## gas-phase dissociative ionization e⁻ + Rh(Me-amd)(cod) → Rh(cod)⁺ + Me-amd + 2 e⁻, Me-amd: N,N'-dimethylacetamidinato, cod: 1,5-cyclooctadiene
ωB97M-V//ωB97X-D3(BJ) results
remark: not checked against measurements
thermochemical threshold energy at 0 K: 9.76 eV

## the gas-phase dissociative ionization e⁻ + Zr(NMe2)(OH)2 → Zr(NMe2)(OH)⁺ + OH + 2 e⁻
B2GP-PLYP-D3(BJ)//ωB97X-D3(BJ) results
remark: not checked against measurements
thermochemical threshold energy at 0 K: 11.35 eV

## appearance of H⁺ from gaseous BHFCl under electron impact (co-products: BFCl + 2 e⁻)
B2GP-PLYP-D3(BJ)//ωB97X-D3(BJ) results
remark: not checked against measurements
thermochemical threshold energy at 0 K: 18.03 eV

## the gas-phase ion-pair formation e⁻ + TaOCl → TaCl⁺ + O⁻ + e⁻
r²SCAN-D4//ωB97X-D3(BJ) results
remark: not checked against measurements; a ground state's spin is unsure; lacks the spin-orbit correction
thermochemical threshold energy at 0 K: 13.97 eV